TM predicts that SrNbS₃ (Pm3̄m, No. 221) has an E_form of -1.44 eV atom⁻¹. r2SCAN+D3(BJ) predicts that TiSnZrS₃Se₃ (R3, No. 146) has an E_form of -1.16 eV atom⁻¹. rVV10 gives UPt4Cu (F-43m) (remark: doubtful: the cells may be in different spin or electronic states, so their differences needn't come from the stated change) an E_form of -0.48 eV atom⁻¹. GGA-PBEsol predicts that Mo₅CrN₆ (C2/m, No. 12) has an E_form of -0.36 eV atom⁻¹. GGA-PBEsol gives Ta5TiGa2C2 (Amm2) an E_form of -0.59 eV atom⁻¹. r²SCAN gives TaRuCo₂ (I4/mmm, No. 139) an E_form of -0.05 eV atom⁻¹. DFT-LDA gives Ti₂FeN (P6₃/mmc, No. 194) (remark: doubtful) an E_form of -1.15 eV atom⁻¹. HSE gives InAl₄P₂As₃ (I4̄m2, No. 119) an E_form of -0.59 eV atom⁻¹. r²SCAN predicts that Al₆NPAs₄ (Pm, No. 6) has an E_form of -0.66 eV atom⁻¹. SCAN predicts that BaLaTi₂N₅ (P4/mmm, No. 123) (remark: doubtful: it includes the strain energy of another functional's geometry) has an E_form of -1.35 eV atom⁻¹. HSE predicts that TaAlRu (Pmma, No. 51) has an E_form of -0.42 eV atom⁻¹. r²SCAN predicts that Li7VO6 (R3) has an E_form of -2.25 eV atom⁻¹. DFT-LDA gives ZrNi₂SiGe (I4mm, No. 107) (remark: doubtful: it includes the strain energy of another functional's geometry) an E_form of -0.78 eV atom⁻¹. SevenNet-l3i5 (machine-learned potential) gives K₂GeF₆ (potassium hexafluorogermanate) (Fm3̄m, No. 225) an E_form of -2.80 eV atom⁻¹. Experiment gives K2GeF6 (P-3m1) a formation enthalpy of -2603 kJ/mol (298 K). r²SCAN gives Hf3Au5 (P4/mmm) an E_form of -0.58 eV atom⁻¹. r²SCAN gives CdGa₄Sb₄Se (R3m, No. 160) an E_form of -0.33 eV atom⁻¹. SCAN+rVV10 gives MgPb₄S₅ (R3̄m, No. 166) (remark: doubtful: it includes the strain energy of another functional's geometry) an E_form of -0.80 eV atom⁻¹. SCAN+rVV10 predicts that KZnCl₃ (Pm3̄m, No. 221) has an E_form of -1.71 eV atom⁻¹. GGA-PBEsol predicts that Hf₂C (P3̄m1, No. 164) has an E_form of -0.68 eV atom⁻¹. r²SCAN gives BeAg₂SiTeSe₃ (P1, No. 1) (remark: doubtful: it includes the strain energy of another functional's geometry) an E_form of -0.39 eV atom⁻¹. PET-OMat-S (machine-learned potential) gives MgZnSSe (P2/m, No. 10) an E_form of -0.87 eV atom⁻¹. TM gives Ag₂O (silver oxide) (P4₂/mnm, No. 136) (remark: doubtful: it includes the strain energy of another functional's geometry) an E_form of 0.01 eV atom⁻¹. Experimentally, Ag2O (Pn-3m) has a formation enthalpy of -31.05 kJ/mol (298.15 K). GGA-PBE predicts that Sc₁₁Fe₃Ir (Fm3̄m, No. 225) has an E_form of -0.21 eV atom⁻¹. r²SCAN gives Ru₈Ga (I4/mmm, No. 139) an E_form of 0.03 eV atom⁻¹. SCAN gives Zr₅MoSi₄ (P4/m, No. 83) (remark: doubtful: it includes the strain energy of another functional's geometry) an E_form of -0.86 eV atom⁻¹. r²SCAN predicts that Hg2SSe (I41/amd) (remark: doubtful) has an E_form of -0.06 eV atom⁻¹. HSE gives Cu₄Fe₃Ni (P4̄m2, No. 115) an E_form of 0.08 eV atom⁻¹. MS-PBEl predicts that SnPb₅S₂Se₄ (C2/m, No. 12) (remark: doubtful: it includes the strain energy of another functional's geometry) has an E_form of -0.45 eV atom⁻¹. GGA-PBEsol gives Ti₄Rh₄Bi₃As (P4̄3m, No. 215) an E_form of -0.60 eV atom⁻¹. PET-MAD-S 1.6+D3(BJ) (machine-learned potential) gives ordered Mg₀.₂₅Zn₀.₇₅S (P4̄3m, No. 215) an E_form of -1.21 eV atom⁻¹. HSE gives BaFeMnP₂ (I4̄m2, No. 119) (remark: doubtful) an E_form of -0.85 eV atom⁻¹. HSE predicts that CsHSb₂MoO₉ (P2₁/c, No. 14) (remark: doubtful: the cell isn't fully relaxed) has an E_form of -1.51 eV atom⁻¹.